DFT results

formula, symmetry, system, functional, remark, result
tetragonal Ca2Sn2AsP(110) surface, P4mm, 5.9 Å film, WC, -, work function 3.86 eV
NaLi2MoO3F3, R3, -, DFT-r2SCAN, -, volume 11.1 Å³ per atom
orthorhombic Au4Ag3Bi, Pmma, "point defect Li(Au) (site 1 of 2), 1 in 16", DFT-r2SCAN, -, substitution energy -0.78 eV
orthorhombic Ga8P6AsSb, Amm2, "point defect Ga(P)[0] (site 3 of 3), 32-atom cell", DFT-r2SCAN, -, mean outward shift of the defect site's first shell of neighbours 0.051 Å; largest shift of a host atom 0.120 Å
FrSnTe3, P-1, "(001) surface, 7.1 Å film", HSEsol, -, electron affinity 3.20 eV
RhPt2Cu4Ni, I4/mmm, -, DFT-HSE06, -, theoretical band gap 0.00 eV
monoclinic SrGa4O7, C2/c, -, DFT-r2SCAN, -, formation energy -2.30 eV per atom
Mg2InBi, Pmmn, "(100) surface, 10.5 Å film", DFT-PBEsol, -, work function 3.67 eV
trigonal Pt2Ag(10-10) surface, P-3m1, 11.9 Å film, DFT-PBEsol, -, density of states within about 0.2 eV of the Fermi level 1.037 states/eV per atom
SiP (silicon monophosphide), -, freestanding sheet, DFT (LDA), -, theoretical widest gap near the Fermi level 1.556 eV; theoretical gap between filled and empty levels 1.556 eV
rhombohedral In6Al2P7Sb, R3m, "point defect P(In)[0] (site 4 of 6), 48-atom cell", r2SCAN+D3(BJ)-ATM, -, theoretical widest gap near the Fermi level 0.617 eV; theoretical gap between filled and empty levels 0.617 eV
Sn4GeSi7, P1, -, DFT (LDA), -, density of states within about 0.4 eV of the Fermi level 0.087 states/eV per atom
monoclinic InBiS2(010) surface, C2/m, 5.6 Å film, r2SCAN+SOC, doubtful: it includes the strain energy of another functional's geometry, surface energy 0.35 J/m²
GeBi4S7, Cm, -, r2SCAN+rVV10, -, lattice constant a 13.10 Å; lattice constant b 3.954 Å; lattice constant c 11.89 Å
monoclinic Ca3Ga2Ge4, C2/m, "point defect Al(Ge) (next to 1 Ga and 2 Ge), 1 in 12", rev-vdW-DF2, doubtful: it includes the strain energy of another functional's geometry, substitution energy 0.27 eV
orthorhombic YURh4B4C2, Cmmm, -, PET-OMat-S (machine-learned potential), -, formation energy -0.55 eV per atom
tetragonal Ta4Nb3V, P4/mmm, "point defect Pb(Nb) (14-fold site), 1 in 12", r2SCAN+SOC, -, density of states within about 0.4 eV of the Fermi level 1.200 states/eV per atom
monoclinic AgSeO3, P21/m, "freestanding sheet, 2 layers", r2SCAN+D3(BJ), -, mean distance to the nearest neighbour 1.797 Å; height between the outermost atoms 12.19 Å; mean spacing of the layers 7.358 Å
hexagonal Ni2Ge (dinickel germanide), P63/mmc, "point defect Ga(Ge), 1 in 12", BEEF-vdW, -, density of states within about 0.4 eV of the Fermi level 0.605 states/eV per atom
hexagonal Sc3RhNi2Sn3, P-62m, -, PET-OMat-S (machine-learned potential), -, volume 18.4 Å³ per atom
monoclinic HfZrS4, C2/m, -, MACE-MPA-0+D3(BJ) (machine-learned potential), -, volume 21.8 Å³ per atom
MgVO3, Cmcm, "Mo substituting for V, 1 in 6", DD-PBE0, -, theoretical gap between filled and empty levels 3.121 eV; net spin moment of the cell 5 μB; largest spin moment on one atom 0.802 μB
orthorhombic K2AuAgO4, Amm2, -, DD-RSH-CAM, -, theoretical widest gap near the Fermi level 4.374 eV; theoretical gap between filled and empty levels 4.374 eV
RuNi4Al5, P4/m, "(110) surface, 13.6 Å film", DFT-HSE06, -, theoretical band gap 0.00 eV